Calculated properties

PET-OMat-S (machine-learned potential) gives BaMgSn (P4/nmm) a cell volume per atom of 34 Å3/atom.
DFT-PBEsol gives Cs₅RbAu₄I₂ (C2/m) a vt (polycrystal) of 0.925 km/s and an elastic Debye temperature θD of 84.83 K.
r2SCAN+rVV10 gives Sn₂WMoSe₈ (P3m1) a cell volume per atom of 23 Å3/atom.
DFT-PBEsol predicts that CsAcS2 (P63/mmc) has a bulk modulus B0 of 37 GPa.
DFT-PBEsol gives K4H3Br (Pmmm) a conduction-band effective mass of 0.50 m_0.
DFT-HSE06 predicts that NbGaF₆ (P312) (under biaxial strain of -0.8% in the (0001) plane) has a calculated minimum vertical band gap of 4.268 eV.
DFT-HSE06 predicts that AgSnSb (F-43m) (+0.75% uniaxial strain along [001]) has a strain energy per atom of 0.236 meV atom⁻¹ and a uniaxial stress (+ tensile, − compressive) of 0.384 GPa.
DFT-r2SCAN gives KRbTe (F4̄3m) (remark: doubtful) a directionally averaged hole effective mass (harmonic mean) of 2.643 m_0.
DFT-HSE06 predicts that CdGa2O4 (P-42m) has a cell parameter a of 4.353 Å, a lattice constant c of 5.230 Å, a ρ_calc of 5.292 g/cc and a ⟨dNN⟩ of 1.903 Å. Experimentally, CdGa2O4 (spinel, Fd-3m) has a density of 6.62 g/cm³ (X-ray density).
HSE12s gives Zr₇Au (P4/mmm) (with the lattice vectors of Nb₇Au) a calculated energy band gap of 0.0 eV.
DFT-PBEsol gives ordered Sn₀.₅Ge₀.₅O₂ (Cmmm) a bulk modulus B0 of 210 GPa.
DFT-r2SCAN predicts that CsRbLi₂I₄ (Imm2) (under biaxial strain of -2% in the (100) plane) (remark: without LO-TO splitting) has an ω_max(Γ) of 327 cm⁻¹.